Computed values

HfWO₄ in Pmmm, #47 / DFT-r2SCAN (remark: doubtful: it includes the strain energy of another functional's geometry) / formation energy -2.78 eV per atom